crystal  case  theory  remark  result
CH3CH(CH2)CH3 adsorbed on Al-terminated γ-TiAl(110)  -  rev-vdW-DF2  this method missed its lab check  formation energy (against CH4(g) and H2(g)) 2.36 eV
adsorbed CH<sub>2</sub>N on Ru(10-11)  -  RPBE//rev-vdW-DF2  the same calculation in rev-vdW-DF2 missed its lab check  formation energy (against CH4(g), NH3(g) and H2(g)) 1.21 eV
interstitial O in amorphous In-Ga-Zn-O with an In:Ga:Zn atomic ratio of 1:4:1  at a site where it rests at charge 0 as a peroxide ion, with O bonded to Ga at 1.90 Å, Zn at 2.00 Å, and O bonded to Ga at 2.00 Å, Ga at 2.18 Å, Fermi level at the conduction band minimum, against ½O2  DFT-HSE06  a learned potential made the glass; not checked against measurements, and a related check on crystals missed; one site in one model  formation energy (charge 0) 1.34 eV; formation energy (charge -2) -2.13 eV
[Rh(cyclo-CCHCHCHCH)(CO)<sub>2</sub>] adsorbed on the (211) surface of rhodium  -  RPBE//rev-vdW-DF2  the same calculation in rev-vdW-DF2 missed its lab check  formation energy (against Rh(s), CH4(g), H2O(g) and H2(g)) 8.74 eV
V_O defect in the interface region of SiO<sub>2</sub> on GaN(1-100)  0.7 Å into the amorphous SiO2 from interface 2, at a site bonded to 1 Ga + 1 Si, Fermi level at the VBM of GaN, against O2 molecules  DFT-r2SCAN  one site in one model; not checked against measurements  formation energy (charge 0) 4.38 eV
cyclic adsorbate cyclo[CH<sub>2</sub>CH<sub>2</sub>CH<sub>2</sub>CH<sub>2</sub>CH<sub>2</sub>CH] on an Ir(211) slab  -  RPBE//rev-vdW-DF2  the same calculation in rev-vdW-DF2 missed its lab check  formation energy (against CH4(g) and H2(g)) 5.08 eV
Ti(CH3C(CH3)O) adsorbed on Al-terminated Al3Ti(110)  -  rev-vdW-DF2  this method missed its lab check  formation energy (against Ti(s), CH4(g), H2O(g) and H2(g)) 1.39 eV
Cl_O defect in a-In-Zn-O (In/Zn = 2/1)  O site, host d(O–In) = 2.10, 2.18, 2.26, 2.26 Å, E<sub>F</sub> = E<sub>CBM</sub>, μ = ½E(Cl<sub>2</sub>) and ½E(O<sub>2</sub>)  HISS  a learned potential made the glass; not checked against measurements; one site in one model  formation energy (charge +1) 1.27 eV
SiBr2I adsorbed on Si/Ti-terminated C54-TiSi2(131) (axes a < b < c)  -  rev-vdW-DF2  this method missed its lab check; some starts fell apart, so it may be short-lived  formation energy (against HBr(g), SiH4(g), HI(g) and H2(g)) -4.86 eV
silicon vacancy (V_Si) in the vicinity of the Si(001)-Si<sub>3</sub>N<sub>4</sub> interface  at a depth of 3.8 Å in the Si from interface 2, site bound to 4 Si, Fermi energy at the Si valence band edge, Si as reference state  HISS  one site in one model; a nearby site is lower; a lower state of another sort isn't counted; includes a wider rearrangement of the stack; not converged with the cell's size; not checked against measurements  formation energy (charge +2) 3.69 eV
F_i in low-density a-InGaZnO<sub>4</sub> (ρ = 4.75 g/cm³)  fluoride site at q = -1, F–In bond lengths 2.09 and 2.26 Å, Fermi level at the CBM, referenced to ½F<sub>2</sub>  DFT-HSE06  a learned potential made the glass; not checked against measurements; one site in one model  formation energy (charge -1) -3.59 eV
fluorine substituting for oxygen in amorphous indium gallium zinc oxide (In:Ga:Zn = 5:1:3)  site: O, original coordination: 2 Zn (1.91, 1.98 Å) + 2 In (2.29, 2.50 Å), Fermi level: CBM, reference states: ½F<sub>2</sub> and ½O<sub>2</sub>  HSE06 (relaxed in HSE06)  a learned potential made the glass; not checked against measurements; one site in one model; includes a lasting rearrangement of the glass  formation energy (charge +1) -1.88 eV